Calculated properties

CrNbO₄ (chromium niobate) in P-1, No. 2 was studied in HSEsol, where its net magnetic moment μ equals 0.0 Bohr magnetons per atom.

Li₂SrS₂ in Pnma, No. 62 was studied in HSE06+D3, where its volume per atom equals 18 A^3/atom.

TeO in P42/mmc was studied in r²SCAN, where its computed band gap equals 0.0 eV.

ScInSe₃ in Fddd, No. 70 was studied in HSE06, where its volume per atom equals 25 A^3/atom.